Crystal  Space group  Case  Theory  Remark  Result
a-In–Ga–Zn–O with cation ratio In:Ga:Zn = 2:1:3  -  O atom (of a hydroxyl; neighbours Zn at 2.05 Å (which has 5 O), Zn at 2.06 Å (5 O), In at 2.21 Å (6 O); H at 0.985 Å; 0.98 Å from the defect) at interstitial H (charge -1; as a hydroxyl; nearest metals In at 2.3 Å, In at 2.5 Å, Zn at 2.5 Å, Zn at 2.6 Å and Zn at 2.7 Å)  r²SCAN  not checked against measurements; a learned potential made the glass; metals trap two of the electrons, and in HSE06 such forms are almost never as stable as charge +1; without the cell's charged background, about 0.2 eV higher per unit of positive charge; with the core hole its sign may differ  initial-state O 1s core-level binding energy shift relative to the O average in the defect-free film 0.02 eV; O 1s binding energy shift in the initial-state approximation, relative to the same atom without the defect 0.77 eV
wurtzite gallium nitride  P63mc  Sn–B defect pair (Sn_Ga–B_Ga), charge +1, C1 symmetry, local vibrational mode: the 3rd highest of 7  PBEsol at r²SCAN's lattice  may lie within the host's longitudinal optical band  ν_harm 737 cm-1
hydroxylated monoclinic HfO2(-111) with terminal and bridging OH densities of 2.3 and 2.3 nm⁻² respectively  -  band of the Ta-O stretch of O bonded to Hf and Ta (one mode per cell) at the reacting site after the step O-H* + TaCl5 → O-TaCl4* + HCl, 1.3 nm² supercell  r²SCAN+rVV10  the product may have lower forms  average bond length for the stretching mode 1.815 Å; Cartesian spring constant between the bonded atoms along the internuclear axis 30.3 eV/Å²
a-In–Ga–Zn–O with cation ratio In:Ga:Zn = 1:4:1  -  O atom (bonded to 2 Ga and 1 Zn; 3.33 Å from the defect) at an O vacancy (charge +2; the missing O was bonded to 2 Ga and 1 Zn; nearest metals Ga at 1.6 Å, Ga at 2.4 Å, Zn at 2.7 Å, Ga at 3.0 Å and Ga at 3.5 Å)  LAK on r²SCAN geometries  such values missed their lab check; a learned potential made the glass; includes a lasting rearrangement of the glass  electric quadrupole coupling constant C_Q of the O-17 nucleus 3.78 MHz
rhodium aluminide (RhAl)  Pm-3m  Ti diffusing by the vacancy mechanism, substitutional on the Rh site, paired with a Rh vacancy, chemical potentials limited by the elemental phases or spontaneous vacancy formation, competing compounds neglected  r²SCAN  this method missed its lab check; an upper bound; diffusion in real samples may be far faster  activation energy of diffusion with equilibrium vacancies, Rh-rich 5.30 eV; activation energy of diffusion with equilibrium vacancies, Al-rich 3.51 eV
the aqueous cleavage of the Sb-O bond of Sb(OH)2-OSb(OH)2 (a cluster model of the native oxide of a III-V compound of Sb) by H3PO4  -  3 further explicit waters, etchant at 1 mol/L, an alternative to the lowest path found, associative path  r²SCAN-D4/SMD//B3LYP-D4  this method missed its lab check; rough, as a constrained structure stands in for a saddle  ΔG‡ at 25 °C (maximum rise in G from the reactants or any prior minimum) 29.1 kJ/mol
Ir(100): CHCCHC* → 2 CHC*  -  -  harmonic transition-state theory on r²SCAN+rVV10//rev-vdW-DF2  the same calculation in rev-vdW-DF2 missed its lab check on barriers  decadic logarithm of the forward rate coefficient in s⁻¹ at 200 °C -0.5; decadic logarithm of the forward rate coefficient in s⁻¹ at 300 °C 1.9; decadic logarithm of the forward rate coefficient in s⁻¹ at 400 °C 3.7; log10 kb (s⁻¹ per site, unit coverages) at 300 °C -2.1
α-cristobalite SiO2 (101) with silanol number αOH = 4.9 nm⁻² (single silanols)  -  C atom (in C10H10O3Y; bonded to H, 2 C and Y; C-C 1.41 to 1.42 Å, C-Y 2.61 Å; one of 7 alike) of the adsorbed product of the step O-Y(C5H5)2* + O3 → O-Y(C5H5)(C5H5O3)* (earlier: YCp3 binds at O-H and loses Cp as CpH), adsorbate coverage of 0.61 per nm²  r²SCAN on r²SCAN+rVV10 geometries  the product may have lower forms  atoms-in-molecules (AIM) charge on C in the ground state -0.18 e; Bader charge on core-ionised C, counting the hole's positive charge -1.28 e; adsorbate Bader electron gain in the core-hole state (overstates charge transfer) 0.09; initial-state C 1s CLS range over like atoms (max − min) 0.31 eV
4H-SiC (P63mc) at a substitutional Bi doping level of 3.8×10²⁰/cm³ (0.781% of C lattice sites)  -  neutral-dopant supercell, h-site adjacent to 4 Si atoms, cell held at the pristine r2SCAN lattice, point symmetry 3m at the site  r²SCAN  not checked against measurements; another form is close in energy, and other methods may prefer it  average relative lattice constant change expected on relaxing the supercell 0.315 %; c-axis strain εc for an unconstrained cell 0.328 %; eigenstrain perpendicular to the c axis 0.308 %; lattice strain Δa/a0 normalised by the number of dopant atoms per unit volume 8.33 Å^3; calculated lattice-strain component of ΔEg upon doping 0.000 eV
hydroxylated α-Al2O3(1-102) with 4.1 terminal OH and 4.1 bridging OH per nm², with PH3 adsorbed  -  associative (non-dissociative) adsorption at 0.82 nm⁻²  r²SCAN+rVV10  -  surface distortion energy 0.32 eV; adsorbate distortion energy 0.09 eV; adsorbate-surface interaction energy E_int at the adsorbed geometry -1.36 eV; non-local van der Waals contribution to the adsorption energy -0.22 eV; zero-point energy change upon adsorption (ΔZPE) 0.12 eV; top harmonic vibrational wavenumber of the adsorbate 2515 cm-1
fluorinated (110) surface of rutile GeO2 bearing 5.6 terminal and 5.6 bridging F atoms per nm², following uptake of 7.5 HF molecules per nm²  -  surface unit cell of 1.07 nm²  HSE06//r²SCAN+rVV10  a rebuilt layer, which a real surface needn't reach; sensitive to the slab's thickness  vacuum level shift relative to the unmodified surface, referenced to the electrostatic potential deep in the slab -0.55 eV
initially bare Nb(110), after adsorbing 4.3 I per nm²  -  0.92 nm² cell  RPBE//r²SCAN+rVV10  r2SCAN+rVV10 missed its lab check on level shifts  E_vac − EF 3.62 eV; work-function difference, modified minus unmodified surface -0.77 eV
Si(111), with one H on each top Si atom, then modified (H replaced by I: 2.6 per nm²)  -  recoil ejection of SiI from the surface, kick along the outward normal to the group SiI as a whole, which has 3 Si-Si bonds to the surface and whose Si lies 2.48 Å below the highest atom, 1.15 nm² cell at 0 K, one trajectory after a recoil of 29.13 eV, the departing fragment being the kicked atoms with any ligands that hung on them, less any that have broken away  r²SCAN molecular dynamics  -  fragment rise at 65.32 fs 3.53 Å
monoclinic ZrO2  P21/c  Pd on Zr's site, charge -3, spin 1/2, about C1 symmetry, nucleus: O with 3 Zr at 2.12 to 2.17 Å and 1 Pd at 2.26 Å, 2.26 Å from the atom with the most spin  r²SCAN on HSE06 geometries  in a test radical the isotropic part was over 25% off the all-electron value  isotropic ¹⁷O HFCC -56.3 MHz; uniaxial hyperfine constant b of the oxygen-17 nucleus (A∥ = a + 2b) -12.7 MHz
B-Ta2O5  C2/c  Sn on Ta's site  HSE  the carriers may be the host's own; a charge may not be stable; not checked against measurements  highest stable charge state 1 e
N_O near the SiO2/GaN polar-face interfaces  -  a-SiO2/GaN(0001) Ga-face, interface 1, 1.3 Å into the a-SiO2, site bonded to 1 Ga and 1 Si  r²SCAN  one site in one model; includes a wider rearrangement of the stack; not converged with the cell's size; the same calculation in HSE06 missed its lab check  energy of the +3/0 transition level relative to the valence-band edge of GaN 0.47 eV
SiH3N(CH3)2* → SiH2N(CH3)2* + H* step on Co/Si-terminated CoSi(100) carrying 0.6 preadsorbed 1,4-diisopropyl-1,4-diazabutadiene (iPr-dad) ligands per nm²  -  1.56 nm² cell, iPr-dad: 1,4-diisopropyl-1,4-diazabutadiene  rev-vdW-DF2  this method missed its lab check on clean surfaces' barriers; the clean surface's cell may differ in width  transition-state energy relative to that on the clean surface, both referenced to the gas phase 0.05 eV
Co in place of Al at the Al3Sc(111) / TaN(0001) (WC-type, N-terminated) coincidence interface  -  energetically preferred site, 0.87 nm² of interface per solute atom, 1:4 surface cells matched at 0°, mismatch strain of -1.6% and -1.6% taken up by TaN  r²SCAN  an idealized interface, with no sites tried inside the TaN  solute-to-nearest-Sc distance for the Co solute 2.71 Å; solute-to-nearest-Al distance for the Co solute 2.77 Å; net Bader charge of the Co solute -1.14 e; m_Hirshfeld of the Co solute 1.38 μ_B; site volume of the Co solute from Voronoi tessellation 16.0 Å^3
diniobium nitride (Nb2N)  P-31m  Au diffusing by the vacancy mechanism, substitutional on the Nb site, paired with V_Nb  PBEsol on r²SCAN geometries  not checked against measurements; activation energies built on it missed their lab check  migration barrier within the (001) plane 3.48 eV; upper limit on the migration energy for diffusion in all three dimensions 3.65 eV; highest saddle-point energy for solute jumps, relative to the most stable solute–vacancy pair 0.81 eV
aqueous conversion of [Zr(C2O4)2(OH)(H2O)3]⁻ (square antiprismatic, singlet, ligand bound by 4 carboxyl O) to [Zr(C2O4)2(OH)(H2O)2]⁻ (pentagonal bipyramidal, singlet, ligand bound by 4 carboxyl O)  -  balanced by liquid water; ligand, in any protonation state: oxalate  ωB97M-V/SMD//B3LYP-D4 with 12 explicit outer waters and a learned potential's vibrations  not checked against measurements; unsure by about 10 kJ/mol  standard ΔG at 25 °C 15.0 kJ/mol
the transition state of the gas-phase ligand exchange TiH3I + SiH4 → TiH4 + SiH3I  -  singlet path  ωB97X-D3(BJ)  -  magnitude of the imaginary vibrational frequency 149 cm-1; length of the additional Ti-Si bond between the two reactants 2.61 Å; Mayer bond order (MBO) of the additional Ti–Si bond linking the reactants 0.42; length of the additional Ti-H bond between the two reactants 2.08 Å; Mayer bond order (MBO) of the additional Ti–H bond linking the reactants 0.19; overall charge on the first reactant's atoms by Hirshfeld (stockholder) partitioning -0.04 e
rhombohedral antimony telluride  R-3m  interstitial Ag atom  r²SCAN+rVV10 with HSE06 band edges + a hydrogenic model with r²SCAN's band mass  an unsure finite-size correction; a lower state may be missing; spin-orbit coupling matters here, and is left out; less sure for a partly filled d or f shell; this method missed its lab check  (+1/0) donor level above the valence band 0.43 eV; (+1/0) donor level below the conduction band 0.00 eV
RuO4 adsorbed on Al/Ru-terminated RuAl(110)  -  -  rev-vdW-DF2  -  adsorption-induced change in zero-point energy -0.03 eV; Bader net charge Q_ads -4.72 e; adsorbate-induced work function change, one adsorbate per 1.01 nm² -0.03 eV; top harmonic vibrational frequency of the adsorbed species 487 cm-1
cubic indium oxide  -  N replacing O, total spin moment of 0 μB in the +1 charge state and 1 μB in the 0 charge state  DD-r²SCAN  one charge is never the lowest (negative U); a lower electronic state was found; such values missed their lab check  E(q = +1, Req of q = 0) − E(q = +1, Req of q = +1) 2.00 eV
Mn solute at the Σ9 (221)[1-10] STGB in bcc Mo  -  taking the place of molybdenum atoms, 3.36 solute atoms per square nanometre  LDA  the functionals differ on the solute's moment  local magnetic moment on the Mn solute 0.00 μ_B
CH2CH2OH adsorbed on Rh(111) with a precoverage of 3.0 CH2CHCH2 nm⁻²  -  1.01 nm² surface supercell  r²SCAN+rVV10//rev-vdW-DF2  the same calculation in rev-vdW-DF2 missed its lab check on clean surfaces; the slab's lower magnetic state isn't used  formation energy relative to CH4(g), H2O(g) and H2(g) 1.80 eV; E_ads − E_ads(clean surface), positive if weaker 0.42 eV
gas-phase ion-pair formation e⁻ + MoO2Cl(NMe2) → MoO2Cl⁻ + NMe2⁺ (rearranged) + e⁻  -  -  ωB97M-V//ωB97X-D3(BJ)  not checked against measurements; unsure, as CCSD(T) disagrees; a ground state's spin is unsure  thermochemical threshold at 0 K 6.73 eV
indium gallium zinc oxide (ZnInGaO4)  R3m  As replacing In, single-mode RTA at T = 300 K, ordered approximant, net defect charge +2 e, 1×10²⁶ defects/m³, e-ph scattering omitted  HSE06 (partly with r²SCAN force constants) + T-matrix and Boltzmann transport  the same calculation in r2SCAN missed its lab check on dopants that give free carriers; the defect's scattering is probably a little low; the real, disordered material conducts heat much less well  MFP below which phonons contribute 50% of the lattice thermal conductivity 190 nm
a 6-layer stack of BN in Ab Bc Ab Bc Ca Ab stacking  -  sites lettered from the bottom, anions in capitals  optB86b-vdW  not checked against measurements  a (constrained to the monolayer lattice constant aML) 2.510 Å; ΔV (top vacuum − bottom vacuum) 431.2 mV; vertical 2D polarization (up is positive) 3.818 pC/m
Ruddlesden-Popper Ba4Hf3O10  -  (001) film at +2% biaxial strain, space group Cmce, the ideal Ruddlesden-Popper cell's axes a ≤ b  GGA-PBEsol  not checked against measurements; functionals give different space groups  unit cell parameter a 4.241 Å; length of lattice vector b 4.241 Å; c 29.592 Å; Vf.u. 266.10 Å^3; average cation–anion–cation bond angle between linked octahedra 176.6 deg
oxygen vacancy in amorphous In–Sb–O (In:Sb = 5:1)  -  average over sites  HSE06 (relaxed in HSE06) + transition-state theory with r²SCAN prefactors  a learned potential made the glass; not checked against measurements  log₁₀ Γv (Γv in s⁻¹), minimum-barrier vacancy hop, charge +2, T = 100 °C 5.8; log₁₀ Γv (Γv in s⁻¹), minimum-barrier vacancy hop, charge +2, T = 250 °C 7.8; log₁₀ Γv (Γv in s⁻¹), minimum-barrier vacancy hop, charge +2, T = 400 °C 9.0
zinc-blende GaAs  F-43m  N on As's site next to a vacancy of Ga, in its lowest form at each charge  HSE  -  ε(-2/-3) − E_VBM at ΔV/V = -1.5% (hydrostatic) 0.674 eV; ε(-2/-3) − E_VBM at ΔV/V = +1.5% (hydrostatic) 0.686 eV; Ev-referenced -2/-3 charge-state transition energy at +2% biaxial strain in the (001) plane, most favourable orientation 0.589 eV; CTL (-2/-3) from the valence band edge at -1% strain, [110] uniaxial loading, most favourable orientation 0.653 eV; CTL (-2/-3) from the valence band edge at +1% strain, [110] uniaxial loading, most favourable orientation 0.661 eV